DFT results

PBEsol predicts that MgSnN2O8 (C2/m) has a volume of 10.2 A^3/atom.